Zr(NEtMe)4 adsorbed on bare Pd(111), coverage 0.61 per nm², intact by vdW-DF2 => shortest bond from adsorbate Zr to surface Pd 2.96 Å